Calculations on Al2Cu (I4/mmm) with r2SCAN yield a ΔH_f of -0.1 eV/atom. When Al2Cu (I4/mcm) is measured, the formation enthalpy is -9.75 kcal/mol (298 K).
With r2SCAN+rVV10, we obtain for HfZrMoSe6 (P312) a ΔH_f of -1.2 eV/atom.
Calculations on BiAsS3 (R3m) with r2SCAN+D4 yield a ΔH_f of -0.2 eV/atom.
With r2SCAN, we obtain for Cd2Pt6Si (C2/m) a ΔH_f of -0.4 eV/atom.
Calculations on Sc2Zr3N4 (P-3m1) with HSE06 (remark: doubtful: it includes the strain energy of another functional's geometry) yield a ΔH_f of -1.8 eV/atom.
With PBEsol, we obtain for HgPb4Se5 (R-3m) a ΔH_f of -0.4 eV/atom.
Calculations on CdCu3O4 (R-3m) with RPA@r2SCAN yield a ΔH_f of -0.7 eV/atom.
With r2SCAN, we obtain for Fe4Pt3Pd2 (C2/m) (remark: doubtful: it includes the strain energy of another functional's geometry) a ΔH_f of -0.2 eV/atom.
With HSE06, we obtain for Ir4Sb4SeS3 (R3) a ΔH_f of -0.7 eV/atom.
With PBEsol, we obtain for Ta2Nb2Ir5 (Immm) a ΔH_f of -0.5 eV/atom.
With PBEsol, we obtain for Ti2Rh2ZnGa (C2/m) a ΔH_f of -0.6 eV/atom.
Calculations on Sr4Hf3TiO11 (Pm) with r2SCAN yield a ΔH_f of -3.4 eV/atom.
With TPSS, we obtain for HfSi3Se8 (C2/m) (remark: doubtful: it includes the strain energy of another functional's geometry) a ΔH_f of -0.4 eV/atom.
With PET-OMat-S (machine-learned potential), we obtain for TiMnIrCu (P42/mmc) a ΔH_f of -0.3 eV/atom.
Calculations on BaSrYSbO6 (I-4) with r2SCAN yield a ΔH_f of -3.0 eV/atom.
Calculations on AuZnInSe3 (Cm) (P1 order with 57% unlike pairs) with PBEsol yield a ΔH_f of -0.4 eV/atom.
Calculations on Ca2BiTaO6 (Fm-3m) with PBEsol yield a ΔH_f of -2.3 eV/atom.
With OFR2, we obtain for LaPtGaO6 (P312) a ΔH_f of -1.7 eV/atom.
With r2SCAN, we obtain for Y4SiGeTe2 (Imma) (ordered Imma structure with 46% unlike-atom pairs) a ΔH_f of -1.4 eV/atom.
Calculations on Hf7TiC2N2 (Pmm2) with HSE06 (remark: doubtful: it includes the strain energy of another functional's geometry) yield a ΔH_f of -1.0 eV/atom.
With PET-OMat-S (machine-learned potential), we obtain for Ga4N2PAs (P3m1) (ordered P3m1 structure with 10% unlike-atom pairs) a ΔH_f of -0.2 eV/atom.
Calculations on TaCo5Al4 (P4/mmm) with PBEsol yield a ΔH_f of -0.5 eV/atom.
Calculations on In2CoSn (P63/mmc) with SevenNet-l3i5 (machine-learned potential) yield a ΔH_f of 0.1 eV/atom.
With PET-OMat-S (machine-learned potential), we obtain for Co3Ni5 (P4/mmm) a ΔH_f of 0.0 eV/atom.